r2SCAN gives TiBeSi [No. 194] a volume per atom of 13 A^3/atom.

r2SCAN gives NaCl-type MnN a net magnetization of 0.0 Bohr magnetons per atom.